Computed values

AgAlSbS4 (space group Imma) by r2SCAN → elastic stiffness constant C44 12.3 GPa, elastic stiffness constant C55 37.6 GPa, elastic stiffness constant C66 15.0 GPa
SrAg2GeO4 (space group I222) by r2SCAN (remark: elastically unstable) → elastic stiffness constant C11 163 GPa, elastic stiffness constant C12 67.9 GPa, elastic stiffness constant C13 65.2 GPa, elastic stiffness constant C22 124 GPa, elastic stiffness constant C23 55.6 GPa, elastic stiffness constant C33 120 GPa
Sr5SnGe2 (space group I4/mcm) by r2SCAN → elastic stiffness constant C11 64.1 GPa, elastic stiffness constant C12 20.5 GPa, elastic stiffness constant C13 19.4 GPa, elastic stiffness constant C33 49.5 GPa, elastic stiffness constant C44 26.1 GPa, elastic stiffness constant C66 34.1 GPa
Mg2ZnRuO6 (space group R3) by r2SCAN → elastic stiffness constant C11 247 GPa, elastic stiffness constant C12 127 GPa, elastic stiffness constant C13 82.6 GPa, elastic stiffness constant C33 225 GPa, elastic stiffness constant C44 45.6 GPa, elastic stiffness constant C14 26.9 GPa
SrPtWO6 (space group P312) by r2SCAN → elastic stiffness constant C11 206 GPa, elastic stiffness constant C12 114 GPa, elastic stiffness constant C13 69.1 GPa, elastic stiffness constant C33 103 GPa, elastic stiffness constant C44 40.4 GPa, elastic stiffness constant C15 11.7 GPa
vanadium sesquisulfide (V2S3) (space group P2_1/c) by r2SCAN → elastic stiffness constant C44 50.3 GPa, elastic stiffness constant C55 53.6 GPa, elastic stiffness constant C66 50.0 GPa, elastic stiffness constant C15 -1.7 GPa, elastic stiffness constant C25 -2.0 GPa, elastic stiffness constant C35 1.0 GPa
Y3AlO6 (space group Cmc21) by r2SCAN → elastic stiffness constant C11 271 GPa, elastic stiffness constant C12 80.0 GPa, elastic stiffness constant C13 94.7 GPa, elastic stiffness constant C22 252 GPa, elastic stiffness constant C23 95.9 GPa, elastic stiffness constant C33 316 GPa
Ba2LaGeS5 (space group Cmc2_1) by r2SCAN+rVV10 → elastic stiffness constant C44 18.1 GPa, elastic stiffness constant C55 30.3 GPa, elastic stiffness constant C66 25.6 GPa
SnIrS (space group P2_1/c) by r2SCAN → elastic stiffness constant C46 -22.2 GPa
TiRh5 (space group Cmmm) by r2SCAN → elastic stiffness constant C11 386 GPa, elastic stiffness constant C12 197 GPa, elastic stiffness constant C13 202 GPa, elastic stiffness constant C22 392 GPa, elastic stiffness constant C23 185 GPa, elastic stiffness constant C33 386 GPa
K2Sn(BO3)2 (space group R-3m) by r2SCAN → elastic stiffness constant C11 266 GPa, elastic stiffness constant C12 87.2 GPa, elastic stiffness constant C13 36.4 GPa, elastic stiffness constant C33 75.3 GPa, elastic stiffness constant C44 10.5 GPa, elastic stiffness constant C14 -0.4 GPa
Cu2InAlS4 (space group I-42m) by r2SCAN → elastic stiffness constant C11 109 GPa, elastic stiffness constant C12 72.8 GPa, elastic stiffness constant C13 66.6 GPa, elastic stiffness constant C33 105 GPa, elastic stiffness constant C44 43.0 GPa, elastic stiffness constant C66 48.5 GPa